DFT results

Within HSE03, ZrNbFe<sub>2</sub>P<sub>2</sub> (space group No. 31) is found to have a calculated electronic band gap of 0.0 eV. The (0 1 0) surface of CdZn<sub>4</sub>Se<sub>4</sub>Te (space group No. 44) (6.2 Å thick film) was studied in hybrid DFT (HSE06), where its calculated electronic band gap equals 1.9 eV. ScTaCo<sub>2</sub>Bi<sub>2</sub> (space group No. 31) was studied in hybrid DFT (HSE06), where its calculated electronic band gap equals 1.1 eV. Within DFT-PBEsol, a (0001) film of Mg4PdAu2 (about 15 Å thick (on the ordered crystal's own axes), with Cd for the outermost Mg) is found to have a calculated electronic band gap of 0.0 eV. Within PBEsol+DMFT, MnCdAl<sub>4</sub>O<sub>8</sub> (space group No. 216) is found to have a calculated electronic band gap of 4.3 eV. Within hybrid DFT (HSE06), MgPbP2 (space group I-42d) is found to have a calculated electronic band gap of 1.1 eV. Within GLLB-SC, a freestanding sheet of TiSnS<sub>3</sub>Se (space group No. 6) (N = 2 layers) is found to have a calculated electronic band gap of 1.0 eV. Within DFT (r2SCAN), Mn<sub>3</sub>CdGe<sub>2</sub> (space group No. 191) is found to have a calculated electronic band gap of 0.0 eV. Within DFT-PBEsol, Al<sub>2</sub>S<sub>3</sub> (aluminum sulfide) (space group No. 109) is found to have a calculated electronic band gap of 3.0 eV. When Al2S3 (P61) is measured, the band gap is 4.1 eV. The (1 1 0) surface of V<sub>4</sub>Mo<sub>5</sub> (space group No. 12) (7.4 Å thick film) was studied in DFT-PBEsol, where its calculated electronic band gap equals 0.0 eV. Fe3Co2NiGe3 (space group Amm2) was studied in PBEsol+DMFT, where its calculated electronic band gap equals 0.0 eV. The (1 0 0) surface of V<sub>7</sub>Mo<sub>2</sub> (space group No. 12) (13.5 Å thick film) was studied in DFT-PBEsol, where its calculated electronic band gap equals 0.0 eV. Cs2Zn2STe2 (space group C2/m) was studied in PBEsol+D3(BJ), where its calculated electronic band gap equals 1.4 eV. Ba<sub>2</sub>Sr<sub>2</sub>PbGeS<sub>8</sub> (space group No. 6) was studied in SCAN+rVV10, where its calculated electronic band gap equals 1.6 eV. HgTl (space group No. 221) was studied in hybrid DFT (HSE06), where its calculated electronic band gap equals 0.0 eV. Within DFT-PBEsol, the (0 1 0) surface of Au<sub>3</sub>Ge<sub>2</sub> (space group No. 2) (10.5 Å thick film) is found to have a calculated electronic band gap of 0.0 eV.